Calculated properties

Crystal	System	Theory	Remark	Isotropic on-site force constant of Ti [eV/Å²]
zinc-blende GaP	Ti(Ga), charge state +1	r2SCAN	-	13.7
beta-SiC	Tiᵢ, charge state +4	PBEsol	from a small supercell, whose images affect the defect strongly	42.5